Calculated properties

Formula & Space group & Theory & Remark & Result \\
\hline
PbGdAuTe$_{3}$ & Cmcm & r2SCAN+rVV10 & - & computed direct gap E$_{g}$^dir 0.80 eV; computed band gap with SOC 0.00 eV \\
Rb$_{2}$LiRhH$_{6}$ & P-3m1 & HSE06 & - & computed direct gap E$_{g}$^dir 4.68 eV; computed band gap with SOC 4.59 eV \\
Cr$_{2}$Ti$_{2}$O$_{7}$ & C2/m & r2SCAN+U & - & computed direct gap E$_{g}$^dir 2.73 eV \\
Rb$_{3}$OI & P6$_{3}$/mmc & HSE06 & - & computed direct gap E$_{g}$^dir 1.87 eV; computed band gap with SOC 1.87 eV; computed min. direct gap (incl. SOC) 1.87 eV \\
PtHBr & Ama2 & HSE06 & - & computed direct gap E$_{g}$^dir 2.78 eV; computed band gap with SOC 2.28 eV; computed min. direct gap (incl. SOC) 2.46 eV \\
C16H14N2O10 & P-1 & HSE06 & - & computed direct gap E$_{g}$^dir 2.94 eV; computed band gap with SOC 2.91 eV \\
BaCaSi & P4/nmm & HSE06 & - & computed direct gap E$_{g}$^dir 0.46 eV; computed band gap with SOC 0.43 eV; computed min. direct gap (incl. SOC) 0.43 eV \\
Tl$_{3}$Bi$_{2}$SbSe$_{6}$ & C2/m & HSE06 & - & computed direct gap E$_{g}$^dir 0.30 eV; computed band gap with SOC 0.18 eV; computed min. direct gap (incl. SOC) 0.18 eV \\
Li$_{2}$Po & Fm-3m & HSE06 & - & computed direct gap E$_{g}$^dir 2.69 eV; computed band gap with SOC 1.88 eV; computed min. direct gap (incl. SOC) 1.88 eV \\
Ca$_{3}$YAs$_{3}$ & P2$_{1}$3 & r2SCAN & - & computed direct gap E$_{g}$^dir 1.39 eV \\
C$_{5}$H$_{9}$N$_{9}$O$_{2}$S & P-1 & r2SCAN+rVV10 & - & computed direct gap E$_{g}$^dir 2.97 eV \\
Li$_{3}$CeS$_{3}$ & R-3 & HSE06 & - & computed direct gap E$_{g}$^dir 3.47 eV \\
Ba$_{8}$Sb$_{4}$H$_{2}$O & I4/mmm & HSE06 & - & computed direct gap E$_{g}$^dir 1.14 eV; computed band gap with SOC 0.94 eV; computed min. direct gap (incl. SOC) 0.94 eV \\
LiPb$_{2}$NiO$_{6}$ & P1 & r2SCAN+U & - & computed direct gap E$_{g}$^dir 0.48 eV; computed band gap with SOC 0.50 eV \\
CuInZrSeS2 & Cmcm & HSE06 & - & computed direct gap E$_{g}$^dir 1.15 eV; computed band gap with SOC 1.05 eV \\
V4O5F7 & P1 & HSE06 & - & computed direct gap E$_{g}$^dir 2.84 eV \\
CuMnCl$_{5}$ & C2/c & r2SCAN+U+rVV10 & - & computed direct gap E$_{g}$^dir 0.14 eV \\
Na4Ga3Ge3O12Br & P-43n & HSE06 & - & computed direct gap E$_{g}$^dir 4.95 eV; computed band gap with SOC 4.81 eV; computed min. direct gap (incl. SOC) 4.81 eV \\
C$_{38}$H$_{34}$N$_{6}$O$_{2}$ & P-1 & HSE06 & - & computed direct gap E$_{g}$^dir 0.90 eV; computed band gap with SOC 0.90 eV \\
LiSr$_{3}$RhO$_{6}$ & R-3c & HSE06 & - & computed direct gap E$_{g}$^dir 1.28 eV \\
C$_{20}$H$_{26}$CdN$_{4}$O$_{12}$S$_{2}$ & P-1 & r2SCAN+rVV10 & - & computed direct gap E$_{g}$^dir 2.60 eV \\
SrLa4ON4 & I4/m & HSE06 & - & computed direct gap E$_{g}$^dir 1.38 eV; computed band gap with SOC 1.32 eV \\
CuGa2O(SeO3)3 & Pmna & HSE06 & - & computed direct gap E$_{g}$^dir 3.41 eV \\
LaIn$_{3}$Se$_{6}$ & P2$_{1}$/m & HSE06 & - & computed direct gap E$_{g}$^dir 1.10 eV; computed band gap with SOC 0.99 eV \\
Ra$_{2}$Eu(BO$_{3}$)$_{2}$ & C2/m & HSE06 & - & computed direct gap E$_{g}$^dir 1.73 eV \\
C16H40Br6Mg4O5 & I-4 & r2SCAN+rVV10 & - & computed direct gap E$_{g}$^dir 5.66 eV \\
C12H12CdI2N2 & C2/c & HSE06 & - & computed direct gap E$_{g}$^dir 3.28 eV; computed band gap with SOC 3.00 eV; computed min. direct gap (incl. SOC) 3.06 eV \\
Na$_{3}$Sc$_{3}$PuS$_{8}$ & R-3m & HSE06 & - & computed direct gap E$_{g}$^dir 2.16 eV \\
K2PbCeBr8 & P2/m & r2SCAN+rVV10 & - & computed direct gap E$_{g}$^dir 0.45 eV; computed band gap with SOC 0.37 eV \\
Y2CuInTe4 & Cmcm & HSE06 & - & computed direct gap E$_{g}$^dir 1.20 eV; computed band gap with SOC 0.73 eV; computed min. direct gap (incl. SOC) 1.12 eV \\
CsRb2HgH5 & I4/mcm & HSE06 & - & computed direct gap E$_{g}$^dir 3.92 eV; computed band gap with SOC 3.84 eV; computed min. direct gap (incl. SOC) 3.84 eV \\
Tb$_{5}$Mn$_{2}$O$_{12}$ & C2/m & HSE06 & 4f levels left out & computed direct gap E$_{g}$^dir 0.21 eV \\